{"compound": "amine-functionalized monoclinic HfO2(001) bearing 3.8 bridging NH2 and 3.8 bridging OH groups per square nanometer", "system": "O atom (bonded to C) of intact adsorbed CO, adsorbed at a surface density of 0.95 × 10¹⁴ per cm²", "method": "r2SCAN on r2SCAN+rVV10 geometries", "remark": "the surface is metastable, as it has a lower form; less sure, as electrons probably drifted into a level that the hole pulls down", "final-state Bader charge of O, including the core-hole charge [e]": -0.65, "Bader electrons gained by the adsorbate upon core-hole creation (overestimates the charge transfer)": 0.57}